{"compound": "amorphous InGaZnO₄ (a-InGaZnO₄)", "system": "Ga atom (bonded to 4 O; 3.72 Å from the defect) at an O vacancy holding one H (charge +1; as H on metal; the missing O was bonded to 1 Ga and 2 Zn; nearest metals Zn at 1.8 Å, Zn at 2.6 Å, Ga at 3.5 Å, Zn at 3.6 Å and Zn at 3.6 Å)", "method": "r²SCAN", "remark": "such values missed their lab check; a learned potential made the glass; includes a lasting rearrangement of the glass; the sign means little, as η is near 1", "C_Q(⁷¹Ga) [MHz]": -6.2, "EFG asymmetry parameter η": 0.92}